Simulation summary

NaMo₃Se₃ (10-10) surface in P6₃/m, #176, Se-terminated, with Na beneath by r2SCAN → work function φ 3.68 eV
LiBO2 in I-42d, N on O's site, in the growth that favours it most by r2SCAN with HSE06 band edges → formation energy E_f of the defect with charge +3 for a Fermi level at the top of the valence band 0.07 eV, formation energy E_f of the defect with charge +2 for a Fermi level at the top of the valence band -0.35 eV, formation energy E_f of the defect with charge +1 for a Fermi level at the top of the valence band 1.04 eV, formation energy E_f of the defect with charge 0 for a Fermi level at the top of the valence band 2.70 eV, formation energy E_f of the defect with charge -1 for a Fermi level at the top of the valence band 6.15 eV
MnSbSe₄ in P2/m, #10 by r2SCAN+rVV10 → net magnetization 0.45 μ_B/atom
Mn₀.₅Sc₀.₅Ni in Pm-3m, #221, randomly mixed alloy by r2SCAN → average manganese–nickel nearest-neighbour (NN) separation 2.59 angstrom, average scandium–nickel nearest-neighbour (NN) separation 2.66 angstrom
PdSeO3 in P21/m, Er on Pd's site, in equilibrium with the phases into which the crystal would decompose by r2SCAN+rVV10 with HSE06 band edges (remark: further charges may be stable) → formation energy E_f of the defect with charge +1 for a Fermi level at the top of the valence band 1.25 eV, formation energy E_f of the defect with charge 0 for a Fermi level at the top of the valence band 2.94 eV
Al₂GeSe in I-42d, #122, vanadium-on-Al substitution by r2SCAN with HSE06 band edges → number of singly occupied orbitals in the +1 charge state 1, number of singly occupied orbitals in the 0 charge state 2, number of singly occupied orbitals in the -1 charge state 3
CaYCuTeSe₂ in Cmcm, #63, F-on-Se substitution by r2SCAN+rVV10 with HSE06 band edges → (0/+) level relative to the valence band maximum 1.42 eV, donor ionization energy (0/+) 0.05 eV
sapphire (Al₂O₃), Ti-on-Al substitution complexed with H in an interstitial position by HSE06 → (2-/-) level relative to the valence band maximum 7.15 eV, (2-/-) level's depth below the conduction band minimum 0.95 eV
Nd3NiGaS7 in P63, (10-10) surface, ending in half a plane of Ni over 2 S, from the bulk band edges by r2SCAN (remark: 4f levels left out) → ionization potential 5.80 eV
cubic ZrOS, missing S atom, under the most favorable growth conditions for the defect by r2SCAN with HSE06 band edges (remark: further charges may be stable) → E_form (EF at midgap) 0.97 eV
monoclinic HfO2 in P21/c, Sr on Hf's site next to Y on Hf's site by HSE06 (remark: the host may rearrange around Sr_Hf–Y_Hf(0); the host may rearrange around Sr_Hf(+2); the host may rearrange around Y_Hf(+1)) → pair binding energy for Fermi level at the host's own trapped hole's level (> 0 is attractive) -0.27 eV
ZB InAs, B-on-As substitution by r2SCAN+rVV10 with HSE06 band edges (remark: further charges may be stable) → number of singly occupied orbitals in the 0 charge state 0.00, number of singly occupied orbitals in the -1 charge state 1, number of singly occupied orbitals in the -2 charge state 0.00
CaAgP in P-62m, #189, H in an interstitial position, under the most favorable growth conditions for the defect by r2SCAN with HSE06 band edges → formation energy E_f of the defect with charge +1 for a Fermi level at the top of the valence band 1.68 eV, formation energy E_f of the defect with charge 0 for a Fermi level at the top of the valence band 1.83 eV, formation energy E_f of the defect with charge -1 for a Fermi level at the top of the valence band 2.00 eV
ordered ZnTe₀.₂Se₀.₈ (001) surface in I-4m2, #119, terminated by a half layer of Zn, with Se, Zn, Se, Zn, Se, Zn and Te beneath, from the bulk band edges by HSE06 → ionization potential 5.65 eV
CaHfTi₂O₇ in P-1, #2, antisite Ti on the Hf sublattice, Wyck. 2i, x/a = 0.5, y/b = 0.76, z/c = 0.97 by HSE06 (remark: further charges may be stable) → (0/4+) level relative to the valence band maximum 1.25 eV, (0/4+) level's depth below the conduction band minimum 3.38 eV
pyrochlore La2Hf2O7 in Fd-3m, interstitial H by HSE06 → (-/+) level relative to the valence band maximum 3.59 eV, (-/+) level's depth below the conduction band minimum 2.39 eV